Simulation summary

Task: estimate the LC-ωPBE + transition-state theory with a kT/h prefactor result for a germanium dangling bond with two Si back-bonds and one Ge back-bond near the SiO2/Si0.75Ge0.25(001) interface, Si0.75Ge0.25 relaxed (0.9 Å into the Si0.75Ge0.25 from interface 1, total charge 0, reaction: Ge• + H2 → Ge-H + H) (remark: one path at one site in one model; the released atom ends up bonded, not free; an end point may not be fully relaxed; the same calculation in HSE06 missed its lab check).
Answer: decadic logarithm of the forward rate constant in 1/s, corrected for zero-point energy, at 125 °C -3.5, decadic logarithm of the forward rate constant in 1/s, corrected for zero-point energy, at 400 °C 3.5, log10 k_−1 (k_−1 in s⁻¹, reverse step, ZPE-corrected) at 125 °C 7.2 and log10 k_−1 (k_−1 in s⁻¹, reverse step, ZPE-corrected) at 400 °C 9.8

Task: estimate the r2SCAN meta-GGA result for substitutional Hg in cubic diamond (C) (net spin 1 μB at charge -1 and 0 μB at charge -2) (remark: this method missed its lab check).
Answer: (2-/1-) thermodynamic transition level above the valence band edge 3.33 eV and (2-/1-) thermodynamic transition level below the conduction band edge 1.03 eV